Calculations on Mg₂Ni₄AsP₃ [Amm2, orthorhombic] with DFT (PBEsol) yield a transverse wave speed cT in a polycrystalline solid of 2.419 km s⁻¹ and an elastic-constant Debye temperature TD of 341.0 K.
Calculations on Zr₄MgSn [I422, tetragonal] (using the Zr₄AlSn cell parameters) with rev-vdW-DF2 yield a density of states N(E) averaged over approximately EF ± 0.2 eV of 1.018 states/eV per atom.
With DFT (PBEsol), we obtain for Ag2Pd2SnSb [P4mm] a ΔEf of -0.23 eV atom⁻¹.
With hybrid DFT (HSE06), we obtain for Ag₂HgSnSTe₃ [Cm, monoclinic] a theoretical min. direct gap of 0.475 eV.